AlMo$_{3}$ (#223), Ru atom occupying a Mo lattice site by RPBE (remark: not checked against measurements) → formation energy relative to that of Ru's most stable site (extreme Mo-rich limit, where a native defect costs no energy) 0.30 eV, formation energy relative to that of Ru's most stable site (extreme Al-rich limit, where a native defect costs no energy) 0.00 eV, formation energy relative to that of Ru's most stable site (chemical potentials midway between their two extremes) 0.00 eV
ZrAl$_{3}$ (#139), Ru atom occupying an Al lattice site, 4c sublattice of Al, Strukturbericht D0_23 by PBEsol (remark: not checked against measurements) → formation energy relative to that of Ru's most stable site (extreme Al-rich limit, where a native defect costs no energy) 1.51 eV, formation energy relative to that of Ru's most stable site (extreme Zr-rich limit, where a native defect costs no energy) 0.00 eV, formation energy relative to that of Ru's most stable site (chemical potentials midway between their two extremes) 0.00 eV
CuAl (C2/m), Ru on Cu's site, the 4i Cu site whose nearest neighbor is Al at 2.38 Å, cell with β = 125° by r²SCAN (remark: not checked against measurements) → formation energy relative to that of Ru's most stable site (extreme Cu-rich limit, where a native defect costs no energy) 0.08 eV, formation energy relative to that of Ru's most stable site (extreme Al-rich limit, where a native defect costs no energy) 0.08 eV, formation energy relative to that of Ru's most stable site (chemical potentials midway between their two extremes) 0.08 eV
CoSi (#198), Ru atom occupying a Si lattice site by PBEsol (remark: not checked against measurements; it's magnetic in only some functionals) → formation energy relative to that of Ru's most stable site (extreme Co-rich limit, where a native defect costs no energy) 0.55 eV, formation energy relative to that of Ru's most stable site (extreme Si-rich limit, where a native defect costs no energy) 4.63 eV, formation energy relative to that of Ru's most stable site (chemical potentials midway between their two extremes) 2.59 eV
AlNi (#221), Ru atom occupying an Al lattice site by PBEsol (remark: not checked against measurements) → formation energy relative to that of Ru's most stable site (extreme Ni-rich limit, where a native defect costs no energy) 0.79 eV, formation energy relative to that of Ru's most stable site (extreme Al-rich limit, where a native defect costs no energy) 2.79 eV, formation energy relative to that of Ru's most stable site (chemical potentials midway between their two extremes) 1.79 eV
CoSi$_{2}$ (#225), Ru atom occupying a Co lattice site by r²SCAN (remark: not checked against measurements) → formation energy relative to that of Ru's most stable site (extreme Co-rich limit, where a native defect costs no energy) 0.50 eV, formation energy relative to that of Ru's most stable site (extreme Si-rich limit, where a native defect costs no energy) 0.00 eV, formation energy relative to that of Ru's most stable site (chemical potentials midway between their two extremes) 0.03 eV
TiAl$_{3}$ (#139), Ru atom occupying a Ti lattice site, Strukturbericht D0_22 by RPBE (remark: not checked against measurements) → formation energy relative to that of Ru's most stable site (extreme Al-rich limit, where a native defect costs no energy) 0.00 eV, formation energy relative to that of Ru's most stable site (extreme Ti-rich limit, where a native defect costs no energy) 0.09 eV, formation energy relative to that of Ru's most stable site (chemical potentials midway between their two extremes) 0.00 eV
NbAl$_{3}$ (#139), Ru atom occupying an Al lattice site, Al sublattice 4d, Strukturbericht D0_22 by r²SCAN (remark: not checked against measurements) → formation energy relative to that of Ru's most stable site (extreme Al-rich limit, where a native defect costs no energy) 3.70 eV, formation energy relative to that of Ru's most stable site (extreme Nb-rich limit, where a native defect costs no energy) 0.00 eV, formation energy relative to that of Ru's most stable site (chemical potentials midway between their two extremes) 1.51 eV
AlRh (#221), Ru atom occupying an Al lattice site by RPBE (remark: not checked against measurements; it's magnetic in only some functionals) → formation energy relative to that of Ru's most stable site (extreme Rh-rich limit, where a native defect costs no energy) 1.57 eV, formation energy relative to that of Ru's most stable site (extreme Al-rich limit, where a native defect costs no energy) 4.60 eV, formation energy relative to that of Ru's most stable site (chemical potentials midway between their two extremes) 3.08 eV
MoSi$_{2}$ (#139), Ru atom occupying a Si lattice site by PBEsol (remark: not checked against measurements) → formation energy relative to that of Ru's most stable site (extreme Mo-rich limit, where a native defect costs no energy) 0.00 eV, formation energy relative to that of Ru's most stable site (extreme Si-rich limit, where a native defect costs no energy) 7.89 eV, formation energy relative to that of Ru's most stable site (chemical potentials midway between their two extremes) 3.58 eV
Al$_{3}$Ni$_{2}$ (#164), Ru atom occupying an Al lattice site, Al site, Wyckoff position 2d by PBEsol (remark: not checked against measurements) → formation energy relative to that of Ru's most stable site (extreme Ni-rich limit, where a native defect costs no energy) 2.42 eV, formation energy relative to that of Ru's most stable site (extreme Al-rich limit, where a native defect costs no energy) 3.18 eV, formation energy relative to that of Ru's most stable site (chemical potentials midway between their two extremes) 2.72 eV
TiSi$_{2}$ (#70), Ru atom occupying a Ti lattice site, axes labelled so that c > b > a by PBEsol (remark: not checked against measurements) → formation energy relative to that of Ru's most stable site (extreme Ti-rich limit, where a native defect costs no energy) 0.00 eV, formation energy relative to that of Ru's most stable site (extreme Si-rich limit, where a native defect costs no energy) 0.00 eV, formation energy relative to that of Ru's most stable site (chemical potentials midway between their two extremes) 0.00 eV